DFT results

| Crystal | Case | Functional | Remark | ¹⁷O quadrupolar coupling constant C_Q [MHz] |
|---|---|---|---|---|
| amorphous In-Ga-Zn-O (In:Ga:Zn = 3:1:1) | O atom (bonded to 2 In, 1 Ga and 1 Zn; 3.40 Å from the defect) at interstitial H (charge -1; as a hydroxyl; nearest metals Ga at 2.4 Å, Zn at 2.7 Å, Ga at 2.8 Å, Zn at 2.8 Å and Zn at 3.0 Å) | HSE06 on r2SCAN geometries | such values missed their lab check; a learned potential made the glass; it may ionize in a larger cell; metals trap two of the electrons, and in HSE06 such forms are almost never as stable as charge +1; includes a lasting rearrangement of the glass | 3.38 |